First-principles data

Formula & Case & Theory & Remark & Energy of the crystal that it was cut from relative to the bulk monoclinic (P21/c) phase [meV per cation] \\
\hline
isolated slab with 8 metal-atom layers built from bulk ferroelectric Pca21 HfO$_{2}$ in the (101) orientation & polar axis c, with 1 × (O replaced by NH) on each face per 36 Å² cell & LDA on r2SCAN+rVV10 geometries & not checked against measurements & 48.6 \\